First-principles data

Compound & Symmetry & Theory & Calculated band gap [eV] \\
\hline
Cs$_{2}$PdBi$_{2}$ & Cmcm & r2SCAN+rVV10 & 0.0 \\